First-principles data

Q: What does r²SCAN give for CuNbGe$_{2}$ [P4/nmm, No. 129]?
A: The C11 is 258 GPa, the C12 is 116 GPa, the C13 is 102 GPa, the C33 is 227 GPa, the C44 is 93.1 GPa and the C66 is 113 GPa.

Q: What does r²SCAN give for PbO$_{2}$ [Pnma, No. 62]?
A: The C11 is 142 GPa, the C12 is 103 GPa, the C13 is 73.6 GPa, the C22 is 200 GPa, the C23 is 51.7 GPa and the C33 is 209 GPa.

Task: estimate the r²SCAN result for Ca2Ni2Ge2N [C2/m].
Answer: C11 118 GPa, C12 42.3 GPa, C13 59.9 GPa, C22 133 GPa, C23 82.7 GPa and C33 129 GPa

Task: estimate the r²SCAN result for AlCu$_{2}$ [Cmcm, No. 63].
Answer: C11 198 GPa, C12 159 GPa, C13 90.7 GPa, C22 184 GPa, C23 85.5 GPa and C33 268 GPa

Q: What does r²SCAN give for SrWO4 [P4/nbm]?
A: The C11 is 108 GPa, the C12 is 29.9 GPa, the C13 is 63.8 GPa, the C33 is 138 GPa, the C44 is 53.7 GPa and the C66 is 22.7 GPa.

Task: estimate the r²SCAN result for Na$_{2}$SO$_{3}$ [P$\bar{3}$, No. 147].
Answer: C15 -1.6 GPa

Task: estimate the r²SCAN result for Hf2FeCo [Fm-3m].
Answer: C11 289 GPa, C12 91.1 GPa and C44 73.0 GPa

Q: What does r2SCAN+rVV10 give for TaCl$_{4}$ [C2/m, No. 12]?
A: The C46 is 1.2 GPa.

Task: estimate the r²SCAN result for SnAu$_{2}$La$_{2}$Ge [P3m1, No. 156].
Answer: C11 155 GPa, C12 72.9 GPa, C13 56.6 GPa, C33 75.8 GPa, C44 42.6 GPa and C14 1.5 GPa

Q: What does r²SCAN give for La2ZnGa [P4/mmm]?
A: The C11 is 97.2 GPa, the C12 is 19.1 GPa, the C13 is 38.1 GPa, the C33 is 73.5 GPa, the C44 is 32.5 GPa and the C66 is 14.7 GPa.

Task: estimate the r2SCAN+U result for SnCrO$_{4}$ [P2$_{1}$/c, No. 14].
Answer: C46 -49.2 GPa

Q: What does r²SCAN give for SmAsO4 [I41/a]?
A: The C11 is 257 GPa, the C12 is 129 GPa, the C13 is 104 GPa, the C33 is 221 GPa, the C44 is 69.6 GPa and the C66 is 91.0 GPa.

Task: estimate the r2SCAN+rVV10 result for Nb3S2 [I4/mmm].
Answer: C11 339 GPa, C12 116 GPa, C13 29.2 GPa, C33 48.3 GPa, C44 40.1 GPa and C66 135 GPa

Task: estimate the r²SCAN result for Ca2AgZn2 [C2/c].
Answer: C46 0.2 GPa

Q: What does r²SCAN give for Fe2Co5 [C2/m]?
A: The C46 is 1.8 GPa.

Q: What does r2SCAN+rVV10 give for InBiTl$_{2}$Br$_{6}$ [R3, No. 146]?
A: The C15 is 0.2 GPa.

Task: estimate the r²SCAN result for Ag5AuZn6 [Immm].
Answer: C11 168 GPa, C12 109 GPa, C13 58.8 GPa, C22 111 GPa, C23 110 GPa and C33 168 GPa

Q: What does r²SCAN give for Mo$_{3}$Y$_{2}$O$_{12}$ [P$\bar{4}$2$_{1}$m, No. 113]?
A: The C11 is 114 GPa, the C12 is 45.8 GPa, the C13 is 39.6 GPa, the C33 is 113 GPa, the C44 is 29.7 GPa and the C66 is 35.0 GPa.

Q: What does r²SCAN give for InPt$_{2}$Ti$_{2}$Sb [I$\bar{4}$2d, No. 122]?
A: The C11 is 212 GPa, the C12 is 115 GPa, the C13 is 115 GPa, the C33 is 209 GPa, the C44 is 66.8 GPa and the C66 is 67.3 GPa.

Q: What does r2SCAN+U give for MoCeO$_{4}$Br [Pc, No. 7]?
A: The C44 is 55.0 GPa, the C55 is 26.0 GPa, the C66 is 17.6 GPa, the C15 is 0.1 GPa, the C25 is -0.4 GPa and the C35 is 0.0 GPa.

Task: estimate the r²SCAN result for Al$_{15}$Er$_{4}$Gd [R$\bar{3}$m, No. 166].
Answer: C11 151 GPa, C12 34.1 GPa, C13 48.7 GPa, C33 176 GPa, C44 78.0 GPa and C14 -1.1 GPa

Task: estimate the r²SCAN result for CrTi6S12 [C2/m].
Answer: C11 78.5 GPa, C12 18.7 GPa, C13 31.0 GPa, C22 155 GPa, C23 33.4 GPa and C33 118 GPa

Task: estimate the r2SCAN+U result for Ca2FeSbO6 [P21/c].
Answer: C44 108 GPa, C55 90.7 GPa, C66 83.9 GPa, C15 3.5 GPa, C25 1.9 GPa and C35 -1.7 GPa

Q: What does r²SCAN give for TmH$_{2}$ [Fm$\bar{3}$m, No. 225]?
A: The C11 is 154 GPa, the C12 is 65.4 GPa and the C44 is 83.9 GPa.